We ran LDA on the (001) surface of ScGaAl (Pnma, #62) (film thickness 7.9 Å) and found that its work function Φ is 3.5 eV.

We ran HSE12s on the (11-20) surface of Mg6Y2Zr (P6/mmm, #191) (film thickness 8.9 Å) and found that its work function Φ is 3.7 eV.

We ran HSE12s on the (110) surface of Ti4FePd3 (P4/mmm, #123) (film thickness 6.0 Å) and found that its work function Φ is 4.1 eV.

When the (110) surface of Ca2AuGa (P4/mmm, #123) (film thickness 5.0 Å) is calculated with PBEsol, the work function Φ is 3.0 eV.

We ran PBEsol on the (0001) surface of Ni3Ge2 (R-3m, #166) (film thickness 12.2 Å) and found that its work function Φ is 4.8 eV.

When the (110) surface of Hf5NbRh4 (P4/mmm, #123) (film thickness 7.0 Å) is calculated with HSE06, the work function Φ is 4.1 eV.

When a two-dimensional crystal of CuZnBi (Cmcm, #63) (thickness 1 layer) is calculated with HSE03 (remark: doubtful), the work function Φ is 4.0 eV.

When the (001) surface of Ra2PdO3 (Immm, #71) (film thickness 13.5 Å) is calculated with PBEsol, the work function Φ is 2.0 eV.

When the (110) surface of Y5ScAl4 (P4/mmm, #123) (film thickness 10.1 Å) is calculated with PBEsol, the work function Φ is 3.4 eV.

We ran WC on the (10-10) surface of Y3RuGa3Ge2 (P-62m, #189) (film thickness 6.0 Å) and found that its work function Φ is 3.0 eV.

When the (110) surface of MnAlSi (I4mm, #107) (film thickness 10.6 Å) is calculated with PBEsol, the work function Φ is 4.5 eV.

We ran LDA on the (001) surface of IrPTe (P21/c, #14) (film thickness 6.0 Å) and found that its work function Φ is 5.0 eV.

We ran r2SCAN on a (10-10) slab of Fe6Co5Ni (approx. thickness: 10 Å, orientation: {211} (parent cubic basis), substitution: Ru for outermost Fe) (remark: doubtful: this method may have relaxed the cell to another structure than the given one) and found that its work function Φ is 4.4 eV.

We ran HSE06 on the (110) surface of Ti2V2Mn (I4/mmm) (8.5 Å film) and found that its work function Φ is 4.8 eV.

When the (010) surface of MnFeB2 (Amm2) (5.8 Å film) is calculated with r2SCAN, the work function Φ is 4.3 eV.

When the (110) surface of Ba2IrO6 (Fm-3m, #225) (film thickness 5.7 Å) is calculated with HSE06, the work function Φ is 5.5 eV.